At the r2SCAN+rVV10 level, a C atom (bonded to O and Co, and to O of the surface) of intact adsorbed Co(CO)3(NO) on OH-terminated m-HfO2(-111) (terminal OH: 2.3 nm⁻², bridging OH: 2.3 nm⁻²) (surface concentration Γ = 0.76 nm⁻²) (remark: a bond of the surface opens) shows a C-O bond distance of 1.27 angstrom, a C-Co bond distance of 1.90 angstrom, a distance from adsorbate C to the bonded surface O atom of 1.32 angstrom and a height z (z = 0 at the top heavy atom of the adsorbate-free surface) of 0.5 angstrom.